Task: estimate the HSE06 result for K4InBrCl4 (Cm).
Answer: volume per atom 33 A^3/atom

Q: What does r2SCAN give for monoclinic CaH2PbO2Br2 (Cm, No. 8)?
A: The volume per atom is 18 A^3/atom.

Q: What does PBEsol give for tetragonal TiAu2Al (P4/mmm, No. 123)?
A: The volume per atom is 16 A^3/atom.

Task: estimate the rev-vdW-DF2 result for Pd2SeS3 (P21) (remark: doubtful: it relaxed to a cell whose proportions differ from the given one's by over 8%).
Answer: volume per atom 20 A^3/atom

Task: estimate the HSE06 result for tetragonal SrTe3 (P-421m, No. 113).
Answer: volume per atom 33 A^3/atom

Q: What does PBEsol give for orthorhombic LiCuIn4P2S4 (Pmn21, No. 31)?
A: The volume per atom is 23 A^3/atom.

Q: What does LDA give for HfTiSe4 (P2/m)?
A: The volume per atom is 21 A^3/atom.

Task: estimate the PBEsol result for Hf3Sb (I-4).
Answer: volume per atom 22 A^3/atom